Computed values

| Formula | Symmetry | Functional | Result |
|---|---|---|---|
| C10H8FNO4 | P-1 | r²SCAN+rVV10 shifted to the HSE06 gap | calculated absorption onset relative to the band gap 0.08 eV; direct-transition absorption onset at α = 10 × 10⁴ cm⁻¹ 2.52 eV; optical absorption coefficient for vertical transitions at a wavelength of 589 nm 0.00 per μm; ideal solar conversion efficiency of a 0.5 micron thick PV cell without phonon-assisted absorption 10.7 % |
| Hg2Pt3O8 | R-3m | r²SCAN | electron effective mass m* 0.41 mₑ |
| CsBaVS4 | #62 | r²SCAN + SOC | magnitude of the valence-band spin splitting 0.00 meV; valence-band spin-splitting coefficient α 0.00 eV Å; spin splitting of the conduction band 0.00 meV; k-linear conduction-band spin-splitting coefficient 0.00 eV Å |
| Sr2Ni4Sb3As | P-4m2 | r²SCAN | mean Bader basin volume V_Bader of Sr 18.0 Å3; mean Bader basin volume V_Bader of Ni 15.7 Å3; mean Bader basin volume V_Bader of Sb 26.0 Å3; mean Bader basin volume V_Bader of As 21.8 Å3 |